Computed values

| Crystal | Space group | System | Theory | Remark | Result |
|---|---|---|---|---|---|
| Ni₃Cd₃Te₄ | Pm | - | DFT-PBEsol | - | unit cell dimension a 6.384 angstrom; b-axis lattice constant 3.997 angstrom; unit cell dimension c 8.730 angstrom; D_calc 7.686 g/cm3; average nearest-neighbor distance 2.575 angstrom; angle β between the conventional lattice vectors a and c 96.87 degrees |
| SnSiO4 | Cmmm | -1% uniaxial strain along [001] | PET-OMat-S (machine-learned potential) | - | mean atomic volume 10.2 Å³ per atom |
| HfZr₃S₈ | Amm2 | - | DFT-PBE | doubtful: it includes the strain energy of another functional's geometry | formation energy per atom -1.35 eV/atom |
| Sn₂CGe | P3m1 | - | PET-OMat-S (machine-learned potential) | without LO-TO splitting | highest-frequency Γ mode without LO–TO splitting 484 cm^-1 |
| Rb₃Bi₂ | C2/c | - | DFT-PBEsol | - | electronic DOS in a window of about ±0.2 eV centered on the Fermi energy 0.942 states/eV per atom |
| Zn₅S₃Se₂ | R3m | - | DFT-PBE | - | mean atomic volume 21.5 Å³ per atom |
| In₃Sb₂As | P3m1 | - | DFT (LDA) | - | mean atomic volume 31.4 Å³ per atom |
| In₂GaAlN₄ | Cm | +1.5% uniaxial strain along [100] | HSE06@PBE | - | calculated lowest direct bandgap 1.690 eV |